Computed values

Formula & Space group & System & Functional & Remark & Result & observed \\
\hline
InAlAs2(001)–Ni2In interface & - & - & r2SCAN & - & interfacial energy γ 0.59 J/m^2 & - \\
monoclinic zirconium oxide & P21/c & Ga substituting for Zr complexed with Ga substituting for Zr & HSE06 & - & (0/2-) transition level above the valence band 1.60 eV; (0/2-) transition level below the conduction band 3.69 eV & - \\
ThFe2Al10 & Cmcm & - & r2SCAN & The state that began with all its spins parallel has lost its moments, and lies 9.6 meV per spin above this order in r2SCAN, which is far less than parallel spins do in the model. So its spins don't follow the model, and none of these values can be relied on & mean spins by Hirshfeld partitioning (Fe) 1.01 μB & - \\
LaAuSnTe3 & Cmcm & - & r2SCAN+rVV10 & - & gold electric field gradient (Vzz) 4.26 ×10²¹ V/m²; ηQ(Au) 0.66 & - \\
MnPdPtZn & I-4m2 & - & r2SCAN+SOC & - & Mn orbital moment for magnetization along the c axis 0.025 Bohr magnetons; Mn orbital moment for magnetization along the a axis 0.024 Bohr magnetons & - \\
KLa2OsO6 & P21/c & Mössbauer signal from 189Os nuclei & r2SCAN & - & electric quadrupole interaction parameter eQV_zz for osmium -5.32 mm/s; osmium electric field gradient (Vzz) -7.47 ×10²¹ V/m²; ηQ(Os) 0.34 & - \\
calcium orthostannate & Imma & Cl substituting for O, Wyckoff site 8h, x = 0, y = 0.04, z = 0.25, growth conditions giving the lowest defect formation energy & r2SCAN with HSE06 band edges & - & formation energy (EF = Eg/2) 0.02 eV & - \\
Na3Np2SbTe6 & C2/m & - & r2SCAN+rVV10 shifted to the HSE06 gap & - & direct optical absorption coefficient α at λ = 589 nm 9.3 per μm & - \\
InAl3N4 & Cm & - & r2SCAN & signs depend on the cell's orientation & electro-optic coefficient r62 -0.45 pm/V; electro-optic coefficient r23 -0.45 pm/V; electro-optic coefficient r42 -0.32 pm/V; electro-optic coefficient r31 0.26 pm/V & - \\
Föppl-structure lithium peroxide & - & - & r2SCAN shifted to the HSE06 gap & - & direct absorption onset at α = 10 μm⁻¹ 5.50 eV & - \\
ZnSnP2(101)/CuInS2(101), coincidence cell 2 & - & - & HSE06 & this method missed its lab check & valence-band edge of ZnSnP2 above that of CuInS2 0.33 eV & - \\
amorphous Sb19Se47S34 & - & - & r2SCAN & - & static dielectric constant 9.885 & - \\
K3UV2Se6 & C2/m & - & r2SCAN+rVV10 shifted to the HSE06 gap & - & direct optical absorption coefficient α at λ = 589 nm 25 per μm & - \\
SiC & F-43m & As migration by the vacancy mechanism, 3C, on Si's site, paired with a vacancy of Si, charge +1 & r2SCAN & With closed shells: In r2SCAN the search met a form with two or more host atoms on other elements' sites, 2.7 eV under the path's top; only the highest hops were relaxed with spin polarisation; At the saddle of hop 3, ⟨S²⟩ is above 1, so a quintet or higher spin is mixed in too; At the saddle of hop 3 the triplet is lower still, by 0.04 eV, so the defect may change its spin there; At the saddle of hop 2, ⟨S²⟩ is above 1, so a quintet or higher spin is mixed in too; At the saddle of hop 2, a fresh start with opposite moments came out 0.13 eV above the relaxed run, with a largest force of 0.38 eV/Å & energy barrier for migration in at least the [1 0 0] direction 5.64 eV & - \\
TiN(001) on Ta-ended Ta2N(0001) (ε-Fe2N structure) & - & - & r2SCAN+rVV10 & - & interfacial cleavage energy 3.35 J/m^2; W_adh (upper limit 2 × metal surface energy) 2.94 J/m^2; angle of contact 0 deg & - \\
ZrMnSi & Pnma & - & r2SCAN+SOC & - & Zr orbital moment for magnetization along the c axis -0.007 Bohr magnetons; Mn orbital moment for magnetization along the c axis 0.009 Bohr magnetons; Mn orbital moment for magnetization along the a axis 0.013 Bohr magnetons & - \\
K2Mg(H2P2O7)2·2H2O & P-1 & temp. 300 K & r2SCAN & - & Λ_median of heat-carrying phonons 8.5 nm; median τph (heat carriers) 3.6 ps & - \\
In4Se3S & P63mc & hole carriers & r2SCAN+SOC & The undoped crystal's own electrons and holes change the coefficient by 10 μV/K or more up to 10¹⁸ per cm³ at 900 K, and the second set's often at heavier doping and lower temperature too. Those values hang on the gap, and on giving electrons and holes the same relaxation time. r2SCAN usually makes a gap too narrow. HSE06 gives these bands a gap of 1.25 eV & Seebeck coefficient S at T = 300 K and doping concentration 1e+21 cm⁻³ 18 μV/K & - \\
Cu2CdSnTe4(101) with a Cu3TaSe4(110) overlayer & - & - & r2SCAN+rVV10 & - & work of separation (WoS) 0.63 J/m^2; dipole-induced potential shift at the interface 1.52 eV & - \\
Zr6FeAu2 & P-62m & - & r2SCAN+SOC & - & Fe orbital moment for magnetization along the c axis 0.018 Bohr magnetons; Fe orbital moment for magnetization along the a axis 0.030 Bohr magnetons & - \\
SrTiN2 & P4/nmm & Cr substituting for Ti, under the most favorable growth conditions for the defect & r2SCAN with HSE06 band edges & further charges may be stable & formation energy (EF = Eg/2) 0.13 eV & - \\
BaSi7P10 & P1 & - & r2SCAN & - & √⟨u_a²⟩ of P at 298 K 0.087 Å; rms displacement u_rms of P along [010] at T = 298 K 0.084 Å; root-mean-square displacement of phosphorus along the c axis at 298 K 0.084 Å & - \\
ScPtCuAu & I-4m2 & - & r2SCAN & - & platinum electric field gradient (Vzz) 2.69 ×10²¹ V/m²; ηQ(Pt) 0.00 & - \\
Y3CuGeS7 & P63 & - & GW (G0W0 from r2SCAN) & - & theoretical bandgap energy 3.1 eV & band gap = 2.12 eV (hexagonal, approximate) \\